Computed values

formula  system  theory  remark  r(Hf–C) for the bond formed, product structure [angstrom]
a-HfO$_2$ slab with 6.7 surface OH per nm²  reaction OH* + BuCCH → C6H9* + H2O (BuCCH = 1-hexyne), 1.19 nm² supercell  r2SCAN+rVV10  one patch of a glass that a learned potential made  2.25